GGA-PBEsol predicts that the (11-20) surface of CaZn2Sb2 (P-3m1) (8.8 Å film) has an average nearest-neighbor distance of 2.736 angstrom, a film thickness measured between the outermost atomic centers of 7.134 angstrom and a shortest interatomic distance of 2.617 angstrom.

GGA-PBEsol predicts that a (110)-oriented surface of CaCl2 (Fm-3m) (4.7 Å film) has an average nearest-neighbor distance of 2.658 angstrom, a film thickness measured between the outermost atomic centers of 2.633 angstrom and a shortest interatomic distance of 2.658 angstrom.

r²SCAN gives a (101)-oriented surface of W4Mo3 (I4/mmm) (9.3 Å film) an average nearest-neighbor distance of 2.622 angstrom, a film thickness measured between the outermost atomic centers of 8.476 angstrom and a shortest interatomic distance of 2.553 angstrom.

PBE+D3(BJ) predicts that a two-dimensional structure of ordered PtSSe0.5Te0.5 (P3m1) (2 layers) has an average nearest-neighbor distance of 2.496 angstrom, a thickness between the outermost atoms of 17.25 angstrom and a mean interlayer distance of 9.637 angstrom.

PBE+D3(BJ) gives a two-dimensional structure of Bi2Te2S (R-3m) (3 layers) an average nearest-neighbor distance of 3.006 angstrom, a thickness between the outermost atoms of 26.62 angstrom and a mean interlayer distance of 9.793 angstrom.

GGA-PBE gives a (11-20)-oriented surface of TiAl (P-6m2) (5.8 Å film) an average nearest-neighbor distance of 2.714 angstrom, a film thickness measured between the outermost atomic centers of 4.192 angstrom and a shortest interatomic distance of 2.678 angstrom.

GGA-PBE predicts that a (100)-oriented surface of LuNi2B2C (I4/mmm) (6.9 Å film) has an average nearest-neighbor distance of 1.825 angstrom, a film thickness measured between the outermost atomic centers of 5.401 angstrom and a shortest interatomic distance of 1.456 angstrom.

GGA-PBE predicts that the (001) surface of MgO (Fm-3m) (12.7 Å film) has an average nearest-neighbor distance of 2.120 angstrom, a film thickness measured between the outermost atomic centers of 10.69 angstrom and a shortest interatomic distance of 2.107 angstrom.

GGA-PBE predicts that a (110) film of TiSi (about 7 Å thick, with N for the outermost Si) has an average nearest-neighbor distance of 2.167 angstrom, a thickness between the outermost atoms of 4.499 angstrom and a distance from a substituent to the closest unsubstituted atom of the slab of 1.967 angstrom.

GGA-PBE gives the (100) surface of NbWMo (Fmm2) (8.0 Å film) an average nearest-neighbor distance of 2.599 angstrom, a film thickness measured between the outermost atomic centers of 6.343 angstrom and a shortest interatomic distance of 2.472 angstrom.

GGA-PBE gives the (001) surface of beta-FeB (Pnma) (8.0 Å film) an average nearest-neighbor distance of 1.912 angstrom, a film thickness measured between the outermost atomic centers of 6.994 angstrom and a shortest interatomic distance of 1.659 angstrom.

GGA-PBEsol gives a (11-20)-oriented surface of LaY2 (P-6m2) (7.2 Å film) an average nearest-neighbor distance of 3.429 angstrom, a film thickness measured between the outermost atomic centers of 5.563 angstrom and a shortest interatomic distance of 3.355 angstrom.

GGA-PBEsol gives a (110)-oriented surface of MnAuZn2 (P4/mmm) (5.9 Å film) an average nearest-neighbor distance of 2.632 angstrom, a film thickness measured between the outermost atomic centers of 4.218 angstrom and a shortest interatomic distance of 2.542 angstrom.

GGA-PBE gives a (001)-oriented surface of TiNiSi (P4/nmm) (12.4 Å film) an average nearest-neighbor distance of 2.449 angstrom, a film thickness measured between the outermost atomic centers of 9.987 angstrom and a shortest interatomic distance of 2.366 angstrom.

rev-vdW-DF2 predicts that a sheet of PbFBr (P4/nmm) (1 layer) has an average nearest-neighbor distance of 2.754 angstrom, a thickness between the outermost atoms of 5.773 angstrom and a lattice parameter a of 4.068 angstrom.

GGA-PBE predicts that the (100) surface of Fe2GeSi (P21) (4.6 Å film) has an average nearest-neighbor distance of 2.346 angstrom, a film thickness measured between the outermost atomic centers of 3.313 angstrom and a shortest interatomic distance of 2.287 angstrom.

GGA-PBEsol predicts that the (110) surface of CdZnTe2 (I-42d) (4.5 Å film) has an average nearest-neighbor distance of 2.612 angstrom, a film thickness measured between the outermost atomic centers of 2.950 angstrom and a shortest interatomic distance of 2.557 angstrom.

GGA-PBEsol predicts that a film with its surfaces parallel to the (0001) planes of Ga (about 12 Å thick, with In for the outermost Ga) has an average nearest-neighbor distance of 2.681 angstrom, a thickness between the outermost atoms of 11.11 angstrom and a distance from a substituent to the closest unsubstituted atom of the slab of 2.918 angstrom.

PBE+D3(BJ) gives a sheet of HfZrS3Se (Pm) (1 layer) an average nearest-neighbor distance of 2.563 angstrom, a thickness between the outermost atoms of 3.078 angstrom, a lattice parameter a of 3.660 angstrom and a b of 6.326 angstrom.

GGA-PBE predicts that a (11-20)-oriented surface of ordered MgTe0.25Se0.75 (R3m) (8.7 Å film) has an average nearest-neighbor distance of 2.566 angstrom, a film thickness measured between the outermost atomic centers of 7.456 angstrom and a shortest interatomic distance of 2.514 angstrom.

LDA gives the (101) surface of Mg2Ni (I4/mcm) (9.9 Å film) an average nearest-neighbor distance of 2.489 angstrom, a film thickness measured between the outermost atomic centers of 8.535 angstrom and a shortest interatomic distance of 2.349 angstrom.

PBE+D3(BJ) gives a two-dimensional structure of TaMoAs2I2 (Cm) (2 layers) an average nearest-neighbor distance of 2.633 angstrom, a thickness between the outermost atoms of 9.918 angstrom and a mean interlayer distance of 6.376 angstrom.

GGA-PBE predicts that the (001) surface of FeMoGe2 (P21) (9.8 Å film) has an average nearest-neighbor distance of 2.403 angstrom, a film thickness measured between the outermost atomic centers of 9.612 angstrom and a shortest interatomic distance of 2.260 angstrom.

GGA-PBEsol predicts that a (100)-oriented surface of Ta2WMo2 (C2/m) (19.4 Å film) has an average nearest-neighbor distance of 2.672 angstrom, a film thickness measured between the outermost atomic centers of 17.77 angstrom and a shortest interatomic distance of 2.538 angstrom.